Calculated properties

| Formula | Space group | Theory | Calculated minimum vertical band gap [eV] |
|---|---|---|---|
| TlHgF3 | Pm-3m | DFT-r2SCAN | 4.037 |